DFT results

At the DFT-PBEsol level, LiFeAl2O6 (space group C2/m) (remark: not the ground state) shows a theoretical electronic band gap of 0.4 eV. At the HSEsol level, a Pd$_{5}$Te(010) slab (space group #12) (7.9 Å thick) shows a theoretical electronic band gap of 0.0 eV. Experiment gives bulk Pd5Te (phase not stated) a band gap of 0 eV (a metal, no gap). At the DFT (r2SCAN) level, the (10-10) surface of Ca2VIr3 (space group P63/mmc) (9.5 Å film) shows a theoretical electronic band gap of 0.0 eV. According to hybrid DFT (HSE06), Pt$_{2}$Sn$_{2}$MoWS$_{12}$ (space group #5) has a theoretical electronic band gap of 0.4 eV.